First-principles data

## clean W(110), N atom (in C6H18HfN3; bonded to 2 C and Hf) of the adsorbed product of the step Hf(NMe2)4 → Hf(NMe2)3* + NMe2*, surface coverage 0.88 nm⁻²
r2SCAN on r2SCAN+rVV10 geometries results
remark: the product may have lower forms; the hole is probably overscreened in this small cell; a charge-transfer final state, so the main line may lie higher
net Bader charge of the core-ionized nitrogen atom, core-hole charge included: -1.19 e
core-hole-induced increase in the adsorbate's Bader electron count (overestimates CT): 0.77